Simulation summary

Crystal  System  Functional  Remark  Result
perovskite CaTiO3:Zn (1 Zn_Ca per 8 f.u.)  σ = 0, SG Pm  HSE06 on r2SCAN+rVV10 geometries  not checked against measurements  calculated band gap 4.04 eV
tetragonal P42/nmc HfO2 with Al and P substituting 6.25% and 6.25% of the cations, respectively  σ = 0, single SQS configuration, Hf28Al2P2O64  HSE06 on r2SCAN+rVV10 geometries  not checked against measurements; the tetragonal cell is distorted, and is tetragonal only on average  calculated band gap (counting any defect levels) 6.11 eV
rocksalt-structured AlN with 12.5% of its cation sites taken by Mg and 12.5% by Ge  σ = 0, single SQS configuration, Al36Mg6Ge6N48  GGA-PBEsol  the same calculation in HSE06 missed its lab check  calculated band gap (counting any defect levels) 2.47 eV
α-PbO2 phase of TiO2 with 2 indium in place of titanium and 1 oxygen vacancy per 16 formula units  relaxed to zero stress, lowest-energy configuration sampled, SG P1  HSE06 on r2SCAN+rVV10 geometries  not checked against measurements; the α-PbO2-type cell's phonons weren't tested  calculated band gap 4.17 eV
SnSSe (Se-Sn-S upward) on PtSe2, AbC BaC stacked heterobilayer  sites labeled bottom to top, uppercase for anions and lowercase for cations, strained to the same lattice parameter  rev-vdW-DF2  not checked against measurements  calculated band gap 0.49 eV
layered hexagonal (held flat) GaN with Li on 12.5% of the cation sites and Ti on 25% of the cation sites  stress-free, one quasi-random Ga30Ti12Li6N48 cell  HSE06 on r2SCAN+rVV10 geometries  this method missed its lab check  calculated band gap (counting any defect levels) 2.28 eV
CuInP2S6-type CuInP2Se6 monolayer  at -4% biaxial strain, relaxed from a polar start, dipole pointing down  GGA-PBEsol  not checked against measurements; it has no polar well  calculated band gap 0.75 eV
6.25 cat.% Al + 3.12 cat.% Si co-doped tetragonal ZrO2 (P42/nmc) with compensating O vacancies on 1.56% of O sites  σ = 0, single SQS configuration, Zr29Al2SiO63  r2SCAN meta-GGA  not checked against measurements  calculated band gap (counting any defect levels) 4.39 eV